First-principles data

- HfRhP [Pnma]: r2SCAN meta-GGA mean Bader charge (Hf) 1.73 e, mean Bader charge (Rh) -0.64 e, mean Bader charge (P) -1.09 e
- monoclinic CsK2NpO4 [No. 12]: r²SCAN+U mean Bader charge (Cs) 0.82 e, mean Bader charge (K) 0.82 e, mean Bader charge (Np) 2.59 e, mean Bader charge (O) -1.26 e
- L21 SmAg2In: r2SCAN meta-GGA mean Bader charge (Sm) 1.49 e, mean Bader charge (Ag) -0.69 e, mean Bader charge (In) -0.11 e
- monoclinic BaLaCdTaO6 [No. 8]: r2SCAN meta-GGA mean Bader charge (Ba) 1.58 e, mean Bader charge (La) 2.16 e, mean Bader charge (Cd) 1.32 e, mean Bader charge (Ta) 2.96 e, mean Bader charge (O) -1.34 e
- orthorhombic BaNdAgTe2Se [No. 63]: r²SCAN+rVV10 mean Bader charge (Ag) 0.07 e, mean Bader charge (Ba) 1.43 e, mean Bader charge (Nd) 1.80 e, mean Bader charge (Te) -1.09 e, mean Bader charge (Se) -1.13 e
- rhombohedral CuRhS2 [No. 166]: r2SCAN meta-GGA mean Bader charge (Cu) 0.41 e, mean Bader charge (Rh) 0.64 e, mean Bader charge (S) -0.53 e
- La2Cu3AuSn4 [P-4m2]: r2SCAN meta-GGA mean Bader charge (La) 1.53 e, mean Bader charge (Cu) -0.40 e, mean Bader charge (Au) -1.05 e, mean Bader charge (Sn) -0.20 e
- triclinic C12H14N4O3 [No. 2]: r²SCAN+rVV10 mean Bader charge (C) 0.36 e, mean Bader charge (H) 0.07 e, mean Bader charge (O) -1.18 e, mean Bader charge (N) -0.44 e
- orthorhombic Sc12Cu5Sn [No. 71]: r2SCAN meta-GGA mean Bader charge (Sc) 1.11 e, mean Bader charge (Cu) -2.17 e, mean Bader charge (Sn) -2.54 e
- monoclinic K3YNp2Te6 [No. 12]: r²SCAN+rVV10 mean Bader charge (K) 0.79 e, mean Bader charge (Y) 1.88 e, mean Bader charge (Np) 1.69 e, mean Bader charge (Te) -1.27 e
- cubic Pt7Sn [No. 225]: r2SCAN meta-GGA mean Bader charge (Pt) -0.18 e, mean Bader charge (Sn) 1.25 e
- Ni6RhGe [C2/m]: r2SCAN meta-GGA mean Bader charge (Ni) 0.02 e, mean Bader charge (Rh) -0.30 e, mean Bader charge (Ge) 0.15 e